DFT results

[r²SCAN] Ti5Sn2N3 (No. 166), isolated C solute atom: solution energy of C on the N site = -1.88 eV, solution energy of C on the N site at saturation = -0.12 eV, volume change per C atom substituting for N = 1.2 Å^3
[r²SCAN] HfTi3N4 (No. 65), isolated C solute atom: solution energy of C on the N site = -1.36 eV, solution energy of C on the N site at saturation = 0.16 eV, volume change per C atom substituting for N = 1.3 Å^3
[DFT-LDA] HfTi4N6 (No. 63), isolated C solute atom: solution energy of C on the N site = 2.50 eV, solution energy of C on the N site at saturation = 2.93 eV, volume change per C atom substituting for N = 1.0 Å^3